crystal; symmetry; case; theory; remark; result
Zn(C2H5)2(a) → Zn(C2H5)(a) + C2H5(a) on chlorine-precovered molybdenum (110) at 8.0 Cl nm⁻²; -; 1.12 nm² surface supercell; harmonic transition-state theory on RPBE//rev-vdW-DF2; "the saddle has no imaginary mode on a rigid slab; the layer rearranges into a higher form than its reference, and a lower one may exist; may be too fast, as any rise to the separated fragments isn't counted"; log10 of the reactive sticking coefficient at 300 °C, neglecting site blocking by the layer -20.8
HfZrO4; Pc; Si on Hf's site next to a vacancy of O, polar orthorhombic phase, Hf and Zr in alternate (001) planes, charge +1, spin 1/2, on the O site with 2 Hf and 2 Zr at a mean 2.19 Å, about C1 symmetry, nucleus: Zr with 6 O at 2.04 to 2.26 Å, 3.49 Å from the atom with the most spin; HSE06; "not checked against measurements; this charge is never the stable one"; "e²qQ/h (⁹¹Zr) -53.3 MHz; electric field gradient asymmetry parameter 0.20"
alpha-Al2O3; R-3c; C on O's site, net spin 1 μB at charge +3 and 0 μB at charge +2; r2SCAN; "it has rearranged away from the named sites; such barriers missed their lab check, and real ones can be far lower"; "Marcus barrier for electron capture in charge state +3 2.29 eV; classical activation energy for hole capture at charge +2, from the CC diagram 0.00 eV; activation barrier for capture of a hole at charge +2, Marcus model 0.00 eV"
tetragonal tungsten silicide; I4/mmm; migration of the S interstitial, easiest diffusion direction, lying in (001); PBEsol + harmonic transition-state theory on rescaled r²SCAN geometries and vibrations; "not checked against measurements; most of the impurity would be trapped at vacancies, so a measured diffusivity would be lower"; "log₁₀[D(100 °C)/(m² s⁻¹)] -22.0; log₁₀[D(400 °C)/(m² s⁻¹)] -15.0; log₁₀[D(800 °C)/(m² s⁻¹)] -11.8; diffusion E_a (local Arrhenius slope, 400 °C) 1.16 eV; base-10 logarithm of the Arrhenius prefactor for diffusion in m²/s at 400 °C -6.4"
amorphous SiO2 with 4.1 OH per nm²; -; "band of the bend of OH bonded to Si (the highest in wavenumber of 3 such; one mode per cell) at the reacting site before the step O-H* + SiMe3(NC4H8) → O-SiMe2(NC4H8)* + CH4, 1.5 nm² cell"; rev-vdW-DF2; "such values missed their lab check in r2SCAN+rVV10; one small patch, and a learned potential made the glass"; harmonic frequency 1074 cm⁻¹
wurtzite ZnO; P63mc; Ag on Zn's site next to Mg on Zn's site, charge +1, spin 1, about C1 symmetry, nucleus: O with 1 Mg at 1.93 Å, 2 Zn at 1.98 to 2.00 Å and 1 Ag at 2.09 Å, 2.09 Å from the atom with the most spin; DD-PBE0 on HSE06 geometries; -; "a_iso(¹⁷O) -9.04 MHz; axial component of the ¹⁷O hyperfine tensor, (A∥ − A_iso)/2 -11.7 MHz; spin density integrated over the atom's Voronoi cell 0.174 electrons"
pristine (001) facet of monoclinic-phase ZrO2; -; ordered monolayer of the alcohol C4H10O (R-OH → RO* + H*, R = butyl, H* on a surface anion); BEEF-vdW on rev-vdW-DF2 geometries; this kind of calculation missed its lab check; packing density with the lower energy per molecule (2.48 vs. 3.73) 2.48 molecules/nm²
fluorinated monoclinic HfO2(-111) with a surface F density of 18.3 × 10¹⁴ cm⁻²; -; "surface F atom (bonded to Hf; 0.4 Å below the adsorbate-free surface's top heavy atom) beside intact adsorbed N2H4, θ = 0.76 nm⁻²"; PBEsol ΔSCF on r²SCAN+rVV10 geometries; "its lab check passed, but had no case like this; the surface is metastable, as it has a lower form; a bond of the surface opens"; E_B(F 1s) (adsorbate-free surface E_vac = 0, calibrated to one experimental line) 691.08 eV
aqueous conversion of [Fe(C3H2O4)2(H2O)2]²⁻ (octahedral, quintet, ligand bound by 4 carboxyl O) to [Fe(C3H2O4)2(H2O)]²⁻ (square pyramidal, quintet, ligand bound by 4 carboxyl O); -; "balanced by liquid water; ligand, in any protonation state: malonate"; PBE0-D3(BJ)/SMD//B3LYP-D4 with no outer waters; not checked against measurements; standard ΔG at 25 °C 2.4 kJ/mol
gallium(III) antimonide; -; Er_Ga, neutral, Er relaxed off-center, resembling a vacancy-interstitial pair; r²SCAN + T-matrix; not checked against measurements; lowest-lying phonon scattering resonance frequency, phase-shift derived, sharp or broad 1.1 THz
diamond cubic Si; Fd-3m; Ir on Si's site; DD-RSH-CAM; unreliable, as a larger cell changes the relaxation energy greatly; lattice relaxation energy for hole capture by the 0 charge state 0.21 eV
amorphous GaZnO_x (Ga/Zn = 1/2); -; "Zn atom (bonded to 4 O; 3.20 Å from the defect) at interstitial H (charge -1; as a hydroxyl; nearest metals Ga at 2.4 Å, Ga at 2.6 Å, Zn at 2.6 Å, Zn at 2.8 Å and Zn at 3.0 Å)"; LAK on r²SCAN geometries; "such values missed their lab check; a learned potential made the glass; metals trap two of the electrons, and in HSE06 such forms are almost never as stable as charge +1; the sign means little, as η is near 1"; zinc-67 quadrupolar coupling C_Q 16.7 MHz